HSE06 + SOC run on tin niobate (space group No. 146), CB electrons (remark: The electrons are so heavy that they may hop rather than move in bands, which the calculation assumes) finished: Seebeck coefficient (1e+18 cm⁻³ doping, 600 K) = -754 uV/K, Seebeck coefficient (1e+19 cm⁻³ doping, 600 K) = -555 uV/K, Seebeck coefficient (1e+20 cm⁻³ doping, 600 K) = -356 uV/K, Seebeck coefficient (1e+21 cm⁻³ doping, 600 K) = -145 uV/K
r2SCAN + SOC run on iron diselenide (space group No. 205), CB electrons (remark: The undoped crystal's own electrons and holes change the coefficient by 10 μV/K or more up to 10¹⁹ per cm³ at 600 K and up to 10¹⁹ at 900 K, and the second set's often at heavier doping and lower temperature too. Those values hang on the gap, and on giving electrons and holes the same relaxation time. r2SCAN usually makes a gap too narrow. HSE06 gives these bands a gap of 1.55 eV) finished: Seebeck coefficient (1e+18 cm⁻³ doping, 600 K) = -297 uV/K, Seebeck coefficient (1e+19 cm⁻³ doping, 600 K) = -242 uV/K, Seebeck coefficient (1e+20 cm⁻³ doping, 600 K) = -98 uV/K
HSE06 + SOC run on C₃H₁₂NNaO₈P₂ (space group No. 2), CB electrons finished: Seebeck coefficient (1e+18 cm⁻³ doping, 600 K) = -617 uV/K, Seebeck coefficient (1e+19 cm⁻³ doping, 600 K) = -419 uV/K, Seebeck coefficient (1e+20 cm⁻³ doping, 600 K) = -224 uV/K, Seebeck coefficient (1e+21 cm⁻³ doping, 600 K) = -50 uV/K
r2SCAN + SOC run on KNbO3 (space group Amm2), holes finished: Seebeck coefficient (1e+18 cm⁻³ doping, 600 K) = 791 uV/K, Seebeck coefficient (1e+19 cm⁻³ doping, 600 K) = 592 uV/K, Seebeck coefficient (1e+20 cm⁻³ doping, 600 K) = 394 uV/K, Seebeck coefficient (1e+21 cm⁻³ doping, 600 K) = 200 uV/K
HSE06 + SOC run on MgCuP (space group No. 62), CB electrons finished: Seebeck coefficient (1e+18 cm⁻³ doping, 600 K) = -392 uV/K, Seebeck coefficient (1e+19 cm⁻³ doping, 600 K) = -296 uV/K, Seebeck coefficient (1e+20 cm⁻³ doping, 600 K) = -123 uV/K
HSE06 + SOC run on Mg2SnGeN4 (space group Pmn21), electrons finished: Seebeck coefficient (1e+18 cm⁻³ doping, 600 K) = -388 uV/K, Seebeck coefficient (1e+19 cm⁻³ doping, 600 K) = -200 uV/K, Seebeck coefficient (1e+20 cm⁻³ doping, 600 K) = -64 uV/K
HSE06 + SOC run on tetraindium triselenide (space group No. 58), CB electrons finished: Seebeck coefficient (1e+18 cm⁻³ doping, 600 K) = -372 uV/K, Seebeck coefficient (1e+19 cm⁻³ doping, 600 K) = -189 uV/K, Seebeck coefficient (1e+20 cm⁻³ doping, 600 K) = -90 uV/K
r2SCAN + SOC run on Pb2O(OH)I (space group C2/m), electrons finished: Seebeck coefficient (1e+18 cm⁻³ doping, 600 K) = -580 uV/K, Seebeck coefficient (1e+19 cm⁻³ doping, 600 K) = -384 uV/K, Seebeck coefficient (1e+20 cm⁻³ doping, 600 K) = -204 uV/K, Seebeck coefficient (1e+21 cm⁻³ doping, 600 K) = -77 uV/K
r2SCAN + SOC run on Ba₂PdTiO₆ (space group No. 225), hole transport (remark: The undoped crystal's own electrons and holes change the coefficient by 10 μV/K or more up to 10¹⁹ per cm³ at 600 K and up to 10²⁰ at 900 K, and the second set's often at heavier doping and lower temperature too. Those values, of which some even have their sign reversed, hang on the gap, and on giving electrons and holes the same relaxation time. r2SCAN usually makes a gap too narrow. HSE06 gives these bands a gap of 2.05 eV) finished: Seebeck coefficient (1e+18 cm⁻³ doping, 600 K) = 227 uV/K, Seebeck coefficient (1e+19 cm⁻³ doping, 600 K) = 640 uV/K, Seebeck coefficient (1e+20 cm⁻³ doping, 600 K) = 452 uV/K, Seebeck coefficient (1e+21 cm⁻³ doping, 600 K) = 259 uV/K
r2SCAN + SOC run on C₇H₆CuIN₄ (space group No. 5), hole transport (remark: The undoped crystal's own electrons and holes change the coefficient by 10 μV/K or more up to 10¹⁸ per cm³ at 900 K, and the second set's often at heavier doping and lower temperature too. Those values hang on the gap, and on giving electrons and holes the same relaxation time. r2SCAN usually makes a gap too narrow. HSE06 gives these bands a gap of 2.79 eV; The holes are so heavy that they may hop rather than move in bands, which the calculation assumes) finished: Seebeck coefficient (1e+18 cm⁻³ doping, 600 K) = 755 uV/K, Seebeck coefficient (1e+19 cm⁻³ doping, 600 K) = 557 uV/K, Seebeck coefficient (1e+20 cm⁻³ doping, 600 K) = 358 uV/K, Seebeck coefficient (1e+21 cm⁻³ doping, 600 K) = 158 uV/K
r2SCAN + SOC run on Ba4OBr6 (space group P63mc), holes (remark: The holes are so heavy that they may hop rather than move in bands, which the calculation assumes) finished: Seebeck coefficient (1e+18 cm⁻³ doping, 600 K) = 790 uV/K, Seebeck coefficient (1e+19 cm⁻³ doping, 600 K) = 591 uV/K, Seebeck coefficient (1e+20 cm⁻³ doping, 600 K) = 393 uV/K, Seebeck coefficient (1e+21 cm⁻³ doping, 600 K) = 193 uV/K
r2SCAN + SOC run on scandium oxysulfide (space group No. 164), hole transport finished: Seebeck coefficient (1e+18 cm⁻³ doping, 600 K) = 680 uV/K, Seebeck coefficient (1e+19 cm⁻³ doping, 600 K) = 482 uV/K, Seebeck coefficient (1e+20 cm⁻³ doping, 600 K) = 286 uV/K, Seebeck coefficient (1e+21 cm⁻³ doping, 600 K) = 103 uV/K